Simulation summary

* orthorhombic Cu5Al (space group Amm2, No. 38): r²SCAN volume 11.9 Å³/atom